{"formula": "Ca3BN3", "sg": "P4/mmm", "xc": "DFT-r2SCAN", "static dielectric constant": 16}
{"formula": "vuagnatite (CaAlSiO4(OH))", "case": "at T = 300 K", "xc": "DFT-r2SCAN", "cubic anharmonic force as a percentage of the harmonic force at classical thermal displacements": 13, "percentage of the inverse lifetime of heat-carrying phonons due to four-phonon collisions": 4, "Wigner coherence term as a percentage of total κL": 7}
{"formula": "LaYV2O8", "sg": "I-4m2", "xc": "DFT-r2SCAN", "binding energy Eb of the Frohlich hole polaron [meV]": 265, "electron polaron binding energy (Fröhlich model) [meV]": 179}
{"formula": "Mn7Pd9", "sg": "I4/mmm", "xc": "DFT-r2SCAN", "S11 + S12 at 0 K [1/TPa]": 6.79, "elastic compliance S13 at 0 K [1/TPa]": -4.06, "elastic compliance S33 at 0 K [1/TPa]": 9.69}
{"formula": "Sr3Ga3Ge2TaO14", "sg": "P321", "xc": "DFT-r2SCAN", "remark": "signs depend on the cell's orientation", "piezoelectric coefficient d11 [pC/N]": -4.4, "piezoelectric coefficient d14 [pC/N]": -0.2}
{"formula": "CuGaSnSe4", "sg": "I-4", "xc": "r²SCAN+rVV10 and r²SCAN", "elastic stiffness constant C16 [GPa]": -0.4}
{"formula": "BaMn2P2", "sg": "I4/mmm", "case": "at 600 K", "xc": "DFT-r2SCAN", "phonon frequency below which 50% of the heat is carried for a grain size of 100 nm [1/cm]": 73, "phonon frequency below which 90% of the heat is carried for a grain size of 100 nm [1/cm]": 167}
{"formula": "ZnNi2AsO6", "sg": "P1", "xc": "r²SCAN+U and HSE06", "remark": "signs depend on the cell's orientation", "piezoelectric matrix element e21 (stress-charge form) [C m⁻²]": 0.54, "piezoelectric matrix element e22 (stress-charge form) [C m⁻²]": -0.97, "piezoelectric matrix element e23 (stress-charge form) [C m⁻²]": -0.07, "piezoelectric matrix element e24 (stress-charge form) [C m⁻²]": -0.32, "piezoelectric matrix element e25 (stress-charge form) [C m⁻²]": -0.40, "piezoelectric matrix element e26 (stress-charge form) [C m⁻²]": 0.63}
{"formula": "Sr2AuP", "sg": "P21/m", "xc": "r²SCAN+rVV10", "Sr a-axis RMS displacement at 298 K [Å]": 0.105, "RMS atomic displacement (Sr, b axis, 298 K) [Å]": 0.103, "298 K rms displacement ⟨u_c²⟩^(1/2) of strontium atoms [Å]": 0.102, "Au a-axis RMS displacement at 298 K [Å]": 0.117, "RMS atomic displacement (Au, b axis, 298 K) [Å]": 0.127, "298 K rms displacement ⟨u_c²⟩^(1/2) of gold atoms [Å]": 0.105}
{"formula": "PtSi3As2", "sg": "P1", "xc": "DFT-r2SCAN", "conduction-band Fröhlich electron–phonon coupling constant": 0.051, "electron polaron binding energy [meV]": 1.9, "electron-polaron mass m_pol [mₑ]": 0.23, "Fröhlich electron-phonon coupling parameter for holes": 0.056, "stabilisation energy of the hole polaron [meV]": 2.1, "hole effective mass including the polaron correction [mₑ]": 0.30}
{"formula": "Li8GeO6", "sg": "P63cm", "xc": "DFT-r2SCAN", "remark": "signs depend on the cell's orientation", "lattice contribution to the linear electro-optic coefficient r33 [pm/V]": 1.00, "lattice contribution to the linear electro-optic coefficient r13 [pm/V]": -0.70, "lattice contribution to the linear electro-optic coefficient r51 [pm/V]": -0.54}
{"formula": "nadorite (PbSbO2Cl)", "case": "electrons", "xc": "HSE06 + SOC", "highest power factor normalised by the relaxation time at 300 K [×10¹⁰ W/(m K² s)]": 2.5, "highest power factor normalised by the relaxation time at 600 K [×10¹⁰ W/(m K² s)]": 6.8, "highest power factor normalised by the relaxation time at 900 K [×10¹⁰ W/(m K² s)]": 13}
{"formula": "CsFe2S3", "sg": "Cmcm", "xc": "r²SCAN+rVV10", "cV(298 K) [J g⁻¹ K⁻¹]": 0.398}
{"formula": "calcium tetraborate (CaB4O7)", "sg": "Pmn21", "case": "holes", "xc": "r²SCAN + SOC", "highest power factor normalised by the relaxation time at 300 K [×10¹⁰ W/(m K² s)]": 13, "highest power factor normalised by the relaxation time at 600 K [×10¹⁰ W/(m K² s)]": 21, "highest power factor normalised by the relaxation time at 900 K [×10¹⁰ W/(m K² s)]": 23}
{"formula": "Zn(NO3)2·2H2O", "sg": "P21/c", "case": "electrons", "xc": "HSE06 + SOC", "remark": "The electrons are so heavy that they may hop rather than move in bands, which the calculation assumes", "highest power factor normalised by the relaxation time at 300 K [×10¹⁰ W/(m K² s)]": 13, "highest power factor normalised by the relaxation time at 600 K [×10¹⁰ W/(m K² s)]": 16, "highest power factor normalised by the relaxation time at 900 K [×10¹⁰ W/(m K² s)]": 14}
{"formula": "In(NH3)(NH2)F2", "sg": "P21/c", "case": "holes", "xc": "r²SCAN + SOC", "Seebeck coefficient at 300 K and a carrier concentration of 1e+18 cm⁻³ [μV K⁻¹]": 667, "Seebeck coefficient at 300 K and a carrier concentration of 1e+19 cm⁻³ [μV K⁻¹]": 469, "Seebeck coefficient at 300 K and a carrier concentration of 1e+20 cm⁻³ [μV K⁻¹]": 273, "Seebeck coefficient at 300 K and a carrier concentration of 1e+21 cm⁻³ [μV K⁻¹]": 90}
{"formula": "2-MnP4", "sg": "P-1", "xc": "r²SCAN + SOC", "remark": "The undoped crystal's own electrons and holes change the coefficient by 10 μV/K or more up to 10¹⁸ per cm³ at 600 K and up to 10²⁰ at 900 K, and the second set's often at heavier doping and lower temperature too. Those values, of which some even have their sign reversed, hang on the gap, and on giving electrons and holes the same relaxation time. r2SCAN usually makes a gap too narrow. HSE06 gives these bands a gap of 1.52 eV", "intrinsic carrier concentration ni at T = 300 K [per cm³]": 2.6e+14, "intrinsic carrier concentration ni at T = 600 K [per cm³]": 4.7e+17, "intrinsic carrier concentration ni at T = 900 K [per cm³]": 8.7e+18}
{"formula": "Hf3Cu4Ge2", "sg": "P-62m", "xc": "DFT-r2SCAN", "Tc (μ* = 0.10) [K]": 0.20, "Tc (μ* = 0.16) [K]": 0.00}
{"formula": "Ba3Y2F12", "sg": "P4/mbm", "case": "at 300 K", "xc": "DFT-r2SCAN", "cubic anharmonic force as a percentage of the harmonic force at classical thermal displacements": 19, "percentage of the inverse lifetime of heat-carrying phonons due to four-phonon collisions": 11, "Wigner coherence term as a percentage of total κL": 41}
{"formula": "ScPSe4", "sg": "P-1", "xc": "r²SCAN + SOC", "remark": "The undoped crystal's own electrons and holes change the coefficient by 10 μV/K or more up to 10¹⁸ per cm³ at 900 K, and the second set's often at heavier doping and lower temperature too. Those values hang on the gap, and on giving electrons and holes the same relaxation time. r2SCAN usually makes a gap too narrow. HSE06 gives these bands a gap of 1.72 eV", "intrinsic thermopower along the most conductive direction at 600 K [μV K⁻¹]": 1, "intrinsic thermopower along the most conductive direction at 900 K [μV K⁻¹]": -60, "intrinsic S at T = 600 K along the principal axis with the second-largest σ [μV K⁻¹]": -897, "intrinsic S at T = 900 K along the principal axis with the second-largest σ [μV K⁻¹]": -608, "thermopower S at 600 K (undoped, direction of third-highest electrical conductivity) [μV K⁻¹]": 338, "thermopower S at 900 K (undoped, direction of third-highest electrical conductivity) [μV K⁻¹]": 281}
{"formula": "TlZnAsO4", "sg": "P21", "xc": "DFT-r2SCAN", "largest electro-optic tensor element rij [pm/V]": 2.59, "(n³r)_max [pm/V]": 17.3, "max. EO figure of merit n³r/εr (εr parallel to the field) [pm/V]": 1.23}
{"formula": "NbNiP", "sg": "Pnma", "xc": "DFT-r2SCAN", "Nb a-axis RMS displacement at 298 K [Å]": 0.056, "RMS atomic displacement (Nb, b axis, 298 K) [Å]": 0.061, "298 K rms displacement ⟨u_c²⟩^(1/2) of niobium atoms [Å]": 0.057, "Ni a-axis RMS displacement at 298 K [Å]": 0.070, "RMS atomic displacement (Ni, b axis, 298 K) [Å]": 0.068, "298 K rms displacement ⟨u_c²⟩^(1/2) of nickel atoms [Å]": 0.070}
{"formula": "YHg3", "sg": "P63/mmc", "xc": "PBEsol + SOC", "electron-phonon resistivity at 300 K [μΩ·cm]": 33}
{"formula": "Au2TeS", "sg": "Cm", "case": "holes", "xc": "HSE06 + SOC", "Seebeck coefficient at 600 K and a carrier concentration of 1e+18 cm⁻³ [μV K⁻¹]": -25, "Seebeck coefficient at 600 K and a carrier concentration of 1e+19 cm⁻³ [μV K⁻¹]": -14, "Seebeck coefficient at 600 K and a carrier concentration of 1e+20 cm⁻³ [μV K⁻¹]": 78, "Seebeck coefficient at 600 K and a carrier concentration of 1e+21 cm⁻³ [μV K⁻¹]": 63}
{"formula": "langasite-type BTGS", "xc": "DFT-r2SCAN", "mean Ba on-site force constant [N/m]": 108, "mean Ga on-site force constant [N/m]": 359, "mean Ta on-site force constant [N/m]": 485, "mean Si on-site force constant [N/m]": 732, "mean O on-site force constant [N/m]": 263}
{"formula": "Sn3As4", "sg": "P-43m", "case": "holes", "xc": "r²SCAN + SOC", "remark": "The undoped crystal's own electrons and holes change the coefficient by 10 μV/K or more up to 10¹⁹ per cm³ at 900 K, and the second set's often at heavier doping and lower temperature too. Those values hang on the gap, and on giving electrons and holes the same relaxation time. r2SCAN usually makes a gap too narrow. HSE06 gives these bands a gap of 1.09 eV", "Seebeck coefficient at 300 K and a carrier concentration of 1e+18 cm⁻³ [μV K⁻¹]": 642, "Seebeck coefficient at 300 K and a carrier concentration of 1e+19 cm⁻³ [μV K⁻¹]": 444, "Seebeck coefficient at 300 K and a carrier concentration of 1e+20 cm⁻³ [μV K⁻¹]": 248, "Seebeck coefficient at 300 K and a carrier concentration of 1e+21 cm⁻³ [μV K⁻¹]": 69}
{"formula": "Hg2(H4TeO6)(H6TeO6)·2H2O", "sg": "P-1", "case": "holes", "xc": "HSE06 + SOC", "Seebeck coefficient at 900 K and a carrier concentration of 1e+18 cm⁻³ [μV K⁻¹]": 750, "Seebeck coefficient at 900 K and a carrier concentration of 1e+19 cm⁻³ [μV K⁻¹]": 552, "Seebeck coefficient at 900 K and a carrier concentration of 1e+20 cm⁻³ [μV K⁻¹]": 353, "Seebeck coefficient at 900 K and a carrier concentration of 1e+21 cm⁻³ [μV K⁻¹]": 150}
{"formula": "MgZnSn2As4", "sg": "I-4", "case": "at T = 300 K", "xc": "r²SCAN+rVV10", "phonon frequency below which 50% of the heat is carried for a grain size of 100 nm [1/cm]": 52, "phonon frequency below which 90% of the heat is carried for a grain size of 100 nm [1/cm]": 122}
{"formula": "YbHCl", "sg": "P4/nmm", "xc": "DFT-r2SCAN", "mean Yb on-site force constant [N/m]": 95, "mean H on-site force constant [N/m]": 57, "mean Cl on-site force constant [N/m]": 67}
{"formula": "Nd4Cu2O7", "sg": "C2/m", "case": "electrons", "xc": "DFT-HSE06", "Seebeck coefficient at 600 K and a carrier concentration of 1e+18 cm⁻³ [μV K⁻¹]": -504, "Seebeck coefficient at 600 K and a carrier concentration of 1e+19 cm⁻³ [μV K⁻¹]": -310, "Seebeck coefficient at 600 K and a carrier concentration of 1e+20 cm⁻³ [μV K⁻¹]": -150, "Seebeck coefficient at 600 K and a carrier concentration of 1e+21 cm⁻³ [μV K⁻¹]": -97}
{"formula": "T′-lanthanum cuprate", "observed": "La2CuO4 (Cmce): static permittivity = 30", "xc": "PBEsol+U", "static dielectric constant": 20}
{"formula": "chalcopyrite cadmium silicon arsenide", "sg": "I-42d", "case": "holes", "xc": "HSE06 + SOC", "Seebeck coefficient at 600 K and a carrier concentration of 1e+18 cm⁻³ [μV K⁻¹]": 528, "Seebeck coefficient at 600 K and a carrier concentration of 1e+19 cm⁻³ [μV K⁻¹]": 340, "Seebeck coefficient at 600 K and a carrier concentration of 1e+20 cm⁻³ [μV K⁻¹]": 193, "Seebeck coefficient at 600 K and a carrier concentration of 1e+21 cm⁻³ [μV K⁻¹]": 93}